Simulation summary

When the band of the O-H stretch of hydrogen-bonded OH bonded to Si (2 modes per cell) at the reacting site after the step Hf-O-H* + SiH(NMe2)3 → Hf-O-SiH(NMe2)2* + HNMe2 (earlier: HfCl4 binds at O-H and loses Cl as HCl, then H2O replaces the grafted group's Cl with OH, releasing HCl (three times)) on α-cristobalite SiO2(101) with 4.9 single silanols per nm² (1.6 nm² cell) is calculated with r2SCAN+rVV10 (remark: such values missed their lab check in r2SCAN+rVV10; the product may have lower forms), the intensity-weighted centroid of the harmonic frequencies is 3193 cm⁻¹ and the harmonic frequency of the deuterated isotopologue (D replacing H) is 2335 cm⁻¹.